When the hydrogen interstitial (H_i) in the vicinity of the Si(001)–SiO₂ interface (structural model 2) (7.0 Å into the Si from interface 2, bonded to 2 Si at charge +1, bonded to 1 Si at charge -1) is calculated with HISS (remark: one site in one model; its depth differs with its charge; the same calculation in HSE06 missed its lab check), the transition level above valence band of Si (+1/-1) is 1.04 eV.
When a single Cu adatom on two layers of pseudomorphic Co on Rh(111) is calculated with RPBE (remark: not checked against measurements; the adatom is metastable, as it's lower once it enters or rearranges the surface; the added element's arrangement is assumed), the hopping diffusion barrier in the easiest direction is 0.072 eV and the barrier for exchange with a surface atom is 0.725 eV.
When a surface Si atom (bonded to 3 O, and to N of the adsorbate; 1.8 Å below the adsorbate-free surface's top heavy atom) beside reacted ZrCp(NMe2)3 (split into C9H17FN2Zr (with F from the slab, with no bond to the surface) and C2H6N (on Si)) on α-cristobalite SiO2(101) with 4.9 F per nm² (coverage 0.61 per nm²) is calculated with PBEsol ΔSCF on r2SCAN+rVV10 geometries (remark: its lab check passed, but had no case like this; other products may be lower), the core-level Si 2p3/2 binding energy (from the vacuum level of the adsorbate-free surface, calibrated to one measured line) is 108.54 eV and the core-level Si 2p3/2 binding-energy shift (relative to the substrate's own line) is -0.96 eV.
We ran PBE0-D3(BJ)/SMD//B3LYP-D4 on the aqueous cleavage of the Si-O bond of Si(CH3)2F-OSiH3 (a cluster model of a low-k organosilicate) by water (3 further explicit waters, in pure water, an alternative to the lowest path found, associative path) (remark: this method missed its lab check) and found that its Gibbs energy barrier at 25 °C (largest rise from the reactants or any minimum reached first) is 103.0 kJ/mol.
We ran r2SCAN on r2SCAN+rVV10 geometries on a Cl atom (bonded to Mo, and to Ti of the surface; one of 3 alike) of intact adsorbed MoOCl4 on bare TiN (100) substrate (adsorbed at a surface density of 0.86 × 10¹⁴ per cm²) (remark: partly dissociated, with a bond stretched by over 18%; may be in another magnetic state; may include a change of magnetic state) and found that its Bader charge of Cl (with the core hole, counting its charge) is -0.02 e and its adsorbate's gain of Bader electrons with the core hole (which overstates the charge transfer) is 0.66.
When Be_{In}–O_{P} in zincblende indium phosphide (F4̄3m) (charge 0, atom: O with 3 In at 2.18 Å, part of the defect) is calculated with r2SCAN ΔSCF (remark: such values missed their lab check; one k-point can split like atoms by about 0.3 eV), the core-level O 1s binding-energy shift (relative to O on P's site at charge +1) is -0.78 eV, the initial-state part of the O 1s shift (relative to O on P's site at charge +1) is -1.12 eV and the final-state (screening) part of the O 1s shift (relative to O on P's site at charge +1) is 0.34 eV.
We ran rev-vdW-DF2 on the band of the rock of CH3 bonded to Si (mixed with the antisymmetric Si-C stretch of CH3 bonded to Si; Al-O stretch of OH bonded to two Al; the 3rd highest in wavenumber of 3 such; 2 modes per cell) at the reacting site after the step O-H* + SiMe3(NMe2) → O-SiMe3* + HNMe2 on hydroxylated α-Al2O3(0001), with 15.3 bridging OH per nm² (1.4 nm² cell) (remark: not checked against measurements; the product may have lower forms) and found that its infrared intensity (per cell, field normal to the surface) is 14 km/mol.
We ran r2SCAN molecular dynamics on the recoil ejection of SiF3 from the surface of hydrogen-terminated Si₀.₅Ge₀.₅ (100)-(2×1) with singly capped dimer atoms, modified by adding 4.9 × 10¹⁴ cm⁻² of HF (kick along the outward normal to the group SiF3 as a whole, which has 1 Si-Ge bond to the surface and whose Si lies 1.44 Å below the highest atom, 1.22 nm² cell at 0 K, one trajectory after a recoil of 4.797 eV, the departing fragment being the kicked atoms with any ligands that hung on them, less any that have broken away) (remark: may be off, as the trajectory didn't conserve energy well) and found that its force pulling the departing fragment back (at 170.8 fs) is -0.04 eV/Å and its force pulling the departing fragment back (at 227.8 fs) is 1.37 eV/Å.
When an O atom (bonded to 3 In and 1 Zn; to 2 In and 1 Zn without the defect; 2.91 Å from the defect) at an O vacancy holding two H (charge 0; as two H on metals; the missing O was bonded to 4 In; nearest metals In at 1.7 Å, In at 2.4 Å, In at 2.4 Å, In at 2.8 Å and Zn at 3.7 Å) in amorphous InZnO_x (In/Zn = 2/1) is calculated with r²SCAN (remark: not checked against measurements; a learned potential made the glass; includes a lasting rearrangement of the glass; with the core hole its sign may differ), the initial-state O 1s binding-energy shift (relative to its element's mean in the defect-free film) is 0.06 eV and the initial-state O 1s binding-energy shift (relative to the same atom without the defect) is 0.24 eV.
When the reaction IrO(EtCp)* → IrO* + (EtCp)* on Ir(100) is calculated with rev-vdW-DF2 (remark: this method puts whole depositions too far uphill; an adsorbate's ring lies on the surface, and has nearly left its metal), the reaction energy (each species adsorbed separately) is -1.33 eV.
We ran ωB97M-V//ωB97X-D3(BJ) on gaseous Nb(iPr)F3 (name: trifluoro(isopropyl)niobium) (remark: not checked against measurements) and found that its adiabatic ionization energy is 7.14 eV.
We ran HSE on N on O's site next to a vacancy of Zn in wurtzite ZnO (P63mc) (net spin 1 μB at charge 0 and 2 μB at charge -1, in a metastable form at charge 0) (remark: one charge is never the lowest (negative U); may be a broken-symmetry spin state; such values missed their lab check) and found that its relaxation energy (charge 0, from the geometry of charge -1) is 0.56 eV, its Huang Rhys factor (charge 0, from the geometry of charge -1) is 17, its effective phonon energy (charge 0, along the 0/-1 configuration coordinate) is 24 meV, its relaxation energy (charge -1, from the geometry of charge 0) is 0.86 eV, its Huang Rhys factor (charge -1, from the geometry of charge 0) is 24 and its effective phonon energy (charge -1, along the 0/-1 configuration coordinate) is 31 meV.
We ran DD-PBE0 on HSE06 geometries on Lu_{Hf}–V_{O} in monoclinic hafnium oxide (P2₁/c) (charge 0, spin 1/2, on the O site with 3 Hf at a mean 2.08 Å, about C1 symmetry, nucleus: O with 2 Hf at 2.02 to 2.04 Å and 1 Lu at 2.21 Å, 3.67 Å from the atom with the most spin) and found that its isotropic ¹⁷O hyperfine coupling a is -8.42 MHz, its axial ¹⁷O hyperfine coupling b (A∥ = a + 2b) is -2.16 MHz, its quadrupole coupling eQVzz/h of ¹⁷O is 1.18 MHz and its net spin on the atom (in its Voronoi cell) is 0.032 electrons.
When a parallel bilayer of H-WTe2 on PtS2 in AbC AbA stacking (sites lettered from the bottom, anions in capitals, strained to a common lattice) is calculated with rev-vdW-DF2 with spin-orbit coupling (remark: not checked against measurements), the valence band maximum relative to the vacuum above (at K) is -4.656 eV, the share of the valence band maximum on layer 1 from the bottom is 7 %, the share of the valence band maximum on layer 2 from the bottom is 93 %, the conduction band minimum relative to the vacuum above (at 0.50 of the way from Γ to M) is -4.324 eV, the share of the conduction band minimum on layer 1 from the bottom is 87 % and the share of the conduction band minimum on layer 2 from the bottom is 13 %.
When the gas-phase ligand exchange Pt(CH3)2(cod) + BCl3 → Pt(CH3)(cod)Cl + BCl2CH3 (cod: 1,5-cyclooctadiene) is calculated with transition-state theory with Eckart tunneling on ωB97M-V//ωB97X-D3(BJ) (remark: not checked against measurements; a far lower saddle may exist), the log10 of the rate constant in cm³ molecule⁻¹ s⁻¹ (100 °C, high-pressure limit) is -18.3, the log10 of the rate constant in cm³ molecule⁻¹ s⁻¹ (200 °C, high-pressure limit) is -17.8, the log10 of the rate constant in cm³ molecule⁻¹ s⁻¹ (300 °C, high-pressure limit) is -17.5 and the log10 of the rate constant in cm³ molecule⁻¹ s⁻¹ (400 °C, high-pressure limit) is -17.2.
When an O atom (bonded to 1 Ga and 3 Zn; 3.42 Å from the defect) at interstitial H (charge +1; as a hydroxyl; nearest metals Zn at 2.5 Å, Zn at 2.5 Å, Zn at 2.6 Å, Ga at 3.1 Å and In at 3.6 Å) in amorphous InGaZnO_x (In/Ga/Zn molar ratio 1/3/6) is calculated with r²SCAN (remark: not checked against measurements; a learned potential made the glass; includes a lasting rearrangement of the glass; without the cell's charged background, about 0.2 eV higher per unit of positive charge; with the core hole its sign may differ), the initial-state O 1s binding-energy shift (relative to its element's mean in the defect-free film) is 0.47 eV and the initial-state O 1s binding-energy shift (relative to the same atom without the defect) is 0.16 eV.
When a kink in a close-packed, triangular-microfaceted step of type B bounding the (111) terrace of cobalt (Fm3̄m) (from the unreconstructed (13 15 7) vicinal surface, kink spacing 8.6 Å, terrace width 7.1 Å) is calculated with GGA-PBEsol, the lowering of the kink energy by relaxation is 30 meV and the number of missing neighbours per kink (within 2.94 Å, beyond the straight step's) is 1.
When an adlayer of vtms on Al/Cu-terminated θ-CuAl2(101) (1.41 nm² cell, vtms: vinyltrimethylsilane, SiC5H12) is calculated with rev-vdW-DF2 (remark: not checked against measurements; the surface itself rearranges; a forced packing, past saturation), the mean adsorption energy per adsorbate (negative if bound) (4.3 per nm²) is 0.02 eV.
When a H₂_i molecule in a-In-Ga-Zn-O at an In:Ga:Zn atomic ratio of 1:4:1 (mean over sites beside voids) is calculated with HSE06 + transition-state theory with r2SCAN prefactors (remark: a learned potential made the glass; not checked against measurements), the log10 of the lowest-barrier hop's rate per second (charge 0, H2 moves to another place, at 100 °C) is -2.5, the log10 of the lowest-barrier hop's rate per second (charge 0, H2 moves to another place, at 250 °C) is 1.8 and the log10 of the lowest-barrier hop's rate per second (charge 0, H2 moves to another place, at 400 °C) is 4.2.
When Be_{B}–Be_{B} in h-boron nitride (at the measured lattice, charge 0, spin 1, about C1 symmetry, nucleus: N with 2 B at 1.46 to 1.47 Å and 1 Be at 1.65 Å, 2.71 Å from the atom with the most spin) is calculated with r2SCAN on HSE06 geometries, the quadrupole coupling eQVzz/h of ¹⁴N is 3.86 MHz and the net spin on the atom (in its Voronoi cell) is 0.511 electrons.
We ran HSE06 on r2SCAN geometries on an O atom (bonded to 2 In and 2 Ga; 3.27 Å from the defect) at an O vacancy holding one H (charge -1; as H on metal; the missing O was bonded to 3 Ga; nearest metals Ga at 1.7 Å, Ga at 1.8 Å, Ga at 2.2 Å, In at 3.2 Å and Ga at 3.4 Å) in amorphous InGaO_x (In/Ga = 1/5) (remark: such values missed their lab check; a learned potential made the glass; metals trap two of the electrons, and in HSE06 such forms are almost never as stable as charge +1) and found that its quadrupole coupling C_Q of ¹⁷O is 1.05 MHz.
When the [011] step on the (100) surface of nickel (Fm3̄m) (no reconstruction, monolayer-high, from the (5 1̄ 1) vicinal surface with 6.1 Å wide terraces) is calculated with LDA on rescaled PBEsol geometries (remark: the same calculation in r2SCAN+rVV10 missed its lab check), the step formation energy per period is 219 meV and the step formation energy per length is 90.4 meV/Å.
When the reaction O-H* + Ti(NMe2)4 → O-Ti(NMe2)3* + HNMe2 (first ligand exchange) on hydroxylated hexagonal La2O3(0001), with 10.0 OH per nm² (1.20 nm² cell) is calculated with r2SCAN+rVV10 (remark: this method missed its lab check on barriers), the activation barrier (from the adsorbed state) is 0.27 eV, the transition-state energy (relative to the separated reactants) is -1.11 eV, the reverse barrier (from the adsorbed products) is 0.83 eV and the overall barrier (largest rise from any state to a later one, desorption included) is 0.29 eV.
When an In atom (bonded to 5 O; to 6 O without the defect; 3.27 Å from the defect) at interstitial H (charge +1; as a hydroxyl; nearest metals In at 2.7 Å, Zn at 2.9 Å, In at 3.0 Å, Zn at 3.0 Å and In at 3.0 Å) in amorphous InGaZnO_x (In/Ga/Zn molar ratio 2/2/1) is calculated with LAK on r2SCAN geometries (remark: such values missed their lab check, which had only other elements; a learned potential made the glass; includes a lasting rearrangement of the glass), the quadrupole coupling C_Q of ¹¹⁵In is 120 MHz.